(032)-oriented monoclinic Ag2 Mg1 S4 Si1 surface (Pc, No. 7) / r2SCAN+rVV10 (remark: perhaps lowered by a distortion) / surface energy 0.54 J/m²
(111)-oriented trigonal O6 Ti2 W1 surface (P-31m, No. 162) / r2SCAN+U+rVV10 / surface energy 1.35 J/m²
(201)-oriented tetragonal Fe11 Ru5 surface (P4/mmm, No. 123) / DFT-r2SCAN / surface energy 2.72 J/m²
Ac3AlS6 (Cmc21), (021) surface / r2SCAN+rVV10 / surface energy 0.74 J/m²
(011)-oriented orthorhombic As1 Si1 Zr4 surface (Pmc2<sub>1</sub>, No. 26) / DFT-r2SCAN / surface energy 1.67 J/m²
(201)-oriented monoclinic O6 Ti1 V2 surface (Cm, No. 8) / r2SCAN+U+rVV10 (remark: may be polar) / surface energy 0.85 J/m²
Ta4MoFe (P4/mmm), (111) surface / DFT-r2SCAN / surface energy 2.96 J/m²
PdAl4Si (R-3m), (10-11) surface / DFT-r2SCAN / surface energy 1.14 J/m²
(111)-oriented cubic Al1 In1 Nb6 surface (Pm-3, No. 200) / DFT-r2SCAN / surface energy 1.97 J/m²
Cs16SF15 (Fm-3m), (110) surface / DFT-r2SCAN (remark: perhaps lowered by a distortion) / surface energy 0.20 J/m²
(010)-oriented monoclinic Ba7 N8 O16 Ta8 Zr1 surface (Pm, No. 6) / DFT-r2SCAN / surface energy 1.17 J/m²
(111)-oriented delta-elemental chromium surface, spin-restricted / DFT-r2SCAN / surface energy 3.93 J/m² [experiment: Cr (Im-3m): mean surface energy = 2.3 J/m² (solid at melting point)]
(211)-oriented cubic Nb1 Ru1 Ta2 surface (Fm-3m, No. 225) / DFT-r2SCAN / surface energy 2.96 J/m²
(001)-oriented tetragonal Cu1 Ga1 S4 Zn2 surface (I-42m, No. 121) / r2SCAN+rVV10 / surface energy 0.92 J/m²
(211)-oriented cubic Pb1 Sn7 surface (P-43m, No. 215) / DFT-r2SCAN / surface energy 0.69 J/m²
(112)-oriented tetragonal Ge1 La16 Pd15 Sb32 surface (I-42m, No. 121) / r2SCAN+rVV10 / surface energy 0.94 J/m²
(311)-oriented cubic silver orthomolybdate surface / DFT-r2SCAN / surface energy 0.50 J/m²
(130)-oriented orthorhombic Ag1 Ba1 La1 Te3 surface (Cmcm, No. 63) / DFT-r2SCAN / surface energy 0.36 J/m²
(001)-oriented tetragonal Ba3 Dy2 O6 surface (I4/mmm, No. 139) / DFT-r2SCAN / surface energy 0.66 J/m²
(210)-oriented orthorhombic Ge1 Se6 Si2 surface (Ibam, No. 72) / r2SCAN+rVV10 / surface energy 0.13 J/m²
tausonite (strontium titanium trioxide), (100)-oriented surface / r2SCAN+rVV10 / surface energy 1.60 J/m²
(110)-oriented monoclinic Al13 Rh4 surface (C2/m, No. 12) / DFT-r2SCAN / surface energy 1.34 J/m²
(100)-oriented cubic Mg1 N1 Y3 surface (Pm-3m, No. 221) / DFT-r2SCAN / surface energy 1.03 J/m²
(102)-oriented tetragonal Cd1 Pd1 Zr4 surface (P4/mmm, No. 123) / DFT-PBEsol / surface energy 1.78 J/m²
(010)-oriented monoclinic Cd11 Hg12 Mg1 O24 surface (C2/m, No. 12) / DFT-r2SCAN / surface energy 0.61 J/m²
(10-10)-oriented hexagonal Ru1 Sb3 Zr5 surface (P6<sub>3</sub>/mcm, No. 193) / DFT-r2SCAN / surface energy 0.93 J/m²
(10-12)-oriented hexagonal Hf4 In1 N3 surface (P6<sub>3</sub>/mmc, No. 194) / DFT (LDA) / surface energy 2.25 J/m²
(301)-oriented orthorhombic Bi1 S3 Sb1 surface (Pnma, No. 62) / r2SCAN+rVV10 (remark: perhaps lowered by a distortion) / surface energy 0.33 J/m²
(100)-oriented tetragonal C1 Mg2 Ni4 surface (I4<sub>1</sub>/amd, No. 141), spin-restricted / DFT-r2SCAN / surface energy 1.71 J/m²
(11-20)-oriented WC-type vanadium(III) nitride surface / DFT-r2SCAN / surface energy 3.60 J/m²
(001)-oriented tetragonal Ge4 Ni15 V1 surface (P4/mmm, No. 123), spin-restricted / DFT-r2SCAN / surface energy 2.16 J/m²
PtTe (R-3m), (0001) surface / vdW-DF-cx / surface energy 0.35 J/m²